monoclinic Hg<sub>4</sub>S<sub>3</sub>SeTe<sub>4</sub>Zn<sub>4</sub> (space group Pm) by Stillinger-Weber (force field) -> bulk modulus K 68 GPa
trigonal S<sub>3</sub>SeTaW (space group P3m1) by revTPSS -> electronic DOS in a window of about ±0.4 eV centered on the Fermi energy 0.353 states/eV per atom
NiTeSe (space group P3m1), (11-20) surface, 5.6 Å film by revPBE -> E<sub>surf</sub> 0.6 J/m²
Ge2AsP, sheet by MACE-MPA-0+D3(BJ) (machine-learned potential) -> E<sub>mix</sub> (reference: GeP and GeAs sheets of the same type) -5.201 meV per atom
rhombohedral C<sub>2</sub>HfZr (space group R-3m) by PET-OMat-S (machine-learned potential) -> E<sub>form</sub> -1.0 eV per atom
orthorhombic MoNbSe<sub>4</sub> (space group Pmma), two-dimensional (2D) nanosheet, 3 monolayers by r2SCAN+D3(BJ)-ATM -> electronic DOS in a window of about ±0.2 eV centered on the Fermi energy 0.549 states/eV per atom
La2S3 (space group Pnma), (010) surface, 6.1 Å film by LDA -> E<sub>surf</sub> 1.0 J/m²
rhombohedral HgS<sub>2</sub>Zn(11-20) surface (space group R3m), film 4.0 angstroms in thickness by AM05 -> E<sub>surf</sub> 0.3 J/m²
tetragonal CGe<sub>5</sub> (space group I-4m2), Al replacing C (Al<sub>C</sub>), substituted fraction x = 1/5 by r2SCAN -> a-axis length 3.810 Å, c-axis length 16.20 Å, average distance from the dopant site to its 4 nearest neighbors 2.529 Å, relative change in volume per atom 3.765 %
orthorhombic O<sub>3</sub>PdSr<sub>2</sub>(010) surface (space group Immm), film 7.9 angstroms in thickness by r2SCAN -> theoretical energy band gap 0.4 eV
calcite-type MnCO₃, Oᵢ[0], calculated in a cell of 40 atoms by r2SCAN -> total spin moment m<sub>s</sub> of the cell 0.000 μB, max. atomic spin moment m<sub>s</sub> 4.241 μB
SnGe3C4 (space group Pm), Ga substituting for Ge (site 1 of 3), 1 in 12 by PBEsol (remark: doubtful: it includes the strain energy of another functional's geometry) -> substitution energy E<sub>sub</sub> -0.4 eV
monoclinic AlN<sub>6</sub>Sc<sub>5</sub>(100) surface (space group C2/m), film 6.7 angstroms in thickness by LDA -> E<sub>vac</sub> − E<sub>VBM</sub> 3.7 eV
trigonal Re<sub>8</sub>TiZr<sub>3</sub> (space group P3m1) by PET-OMat-S (machine-learned potential) -> bulk modulus K 249 GPa
orthorhombic ZnSiN2 (space group Pna21) by LDA (remark: doubtful: it includes the strain energy of another functional's geometry) -> E<sub>form</sub> -1.3 eV per atom
trigonal AlN<sub>2</sub>W (space group P3m1), Co replacing Al (Co<sub>Al</sub>), dopant: Co, 25% by PBE -> electronic DOS in a window of about ±0.4 eV centered on the Fermi energy 0.494 states/eV per atom